Computed values

Within r2SCAN, a W_Si center in Si₂CN₄ (silicon carbodiimide nitride) (Aea2) is found to have a shortest W–N bond length, q = -2 of 1.72 angstrom, a displacement of W from the lattice site in charge state -2 of 0.88 angstrom, a shortest W–N bond length, q = -3 of 1.81 angstrom, a displacement of W from the lattice site in charge state -3 of 0.87 angstrom, a shortest W–N bond length, q = -4 of 1.81 angstrom and a displacement of W from the lattice site in charge state -4 of 0.93 angstrom.